Simulation summary

an extra O atom in amorphous Ti60Ni40, mean over cells | r²SCAN (remark: not checked against measurements; a learned potential made the glass) | zero-point correction to the solution energy at the most stable site (from triplet O2 gas) 0.03 eV | zero-point correction to the activation energy of permeation (from triplet O2 gas) 0.01 eV | zero-point correction to the activation energy of diffusion -0.02 eV